Simulation summary

With DFT-LDA, we obtain for GaHf6N3 (P2_1/m) a density of 13.46 g/cm^3, an E_compound − E_competing phases of 82 meV atom⁻¹ and a N(EF) of 0.53 per eV per atom. With r2SCAN+rVV10, we obtain for AcC2 (I4/mmm) a density of 7.39 g/cm^3, an E_compound − E_competing phases of 11 meV atom⁻¹, a cohesive energy per atom of 6.68 eV per atom and a N(EF) of 0.32 per eV per atom. With DFT (r2SCAN), we obtain for Tc2FeCo (F-43m) (no spin) a density of 10.45 g/cm^3, a cohesive energy per atom of 4.94 eV per atom and a N(EF) of 1.336 per eV per atom. With DFT (r2SCAN), we obtain for IrPS (P2_13) a density of 9.31 g/cm^3, an E_compound − E_competing phases of 14 meV atom⁻¹ and a cohesive energy per atom of 5.36 eV per atom. When IrPS (pyrite type) is measured, the density is 9.4 g/cm³ (298 K, X-ray density). Calculations on NeY3Ni19B10 (C2/m) (no spin) with DFT (r2SCAN) yield a density of 7.50 g/cm^3, a cohesive energy per atom of 5.22 eV per atom and a N(EF) of 0.489 per eV per atom. With r2SCAN+rVV10, we obtain for CsAuTe (Pmma) a density of 6.51 g/cm^3, an E_compound − E_competing phases of -57 meV atom⁻¹ and a cohesive energy per atom of 3.16 eV per atom. Calculations on Bi4SiSe7 (P-3m1) with r2SCAN+rVV10 yield a density of 7.10 g/cm^3, an E_compound − E_competing phases of 112 meV atom⁻¹ and a cohesive energy per atom of 3.14 eV per atom. With r2SCAN+rVV10, we obtain for 1T-vanadium diselenide a density of 5.63 g/cm^3, an E_compound − E_competing phases of 11 meV atom⁻¹, a cohesive energy per atom of 4.29 eV per atom and a N(EF) of 0.45 per eV per atom.